DFT results

AgAuAl (space group P-6m2) | DFT (r2SCAN) | D(E_F): 0.30 per eV per atom
cubic TaNbWRu (space group F4̄3m) | DFT (r2SCAN) | Ta 5d partial density of states at the Fermi level per eV per Ta atom: 0.19 | Nb 4d partial density of states at the Fermi level per eV per Nb atom: 0.27 | W 5d partial density of states at the Fermi level per eV per W atom: 0.27 | Ru 4d partial density of states at the Fermi level per eV per Ru atom: 0.25
trigonal Tl₂Pt₃SnS₆ (space group P3̄m1) | DFT (r2SCAN) | average partial charge on thallium by Bader partitioning: 0.64 e | average partial charge on platinum by Bader partitioning: 0.21 e | average partial charge on tin by Bader partitioning: 1.60 e | average partial charge on sulfur by Bader partitioning: -0.58 e
rhombohedral TlAcSe₂ (space group R3̄m) | r²SCAN+rVV10 | Se 4p PDOS per atom integrated over occupied states: 4.6 | occupied Se 4p band center relative to the valence band maximum: -1.89 eV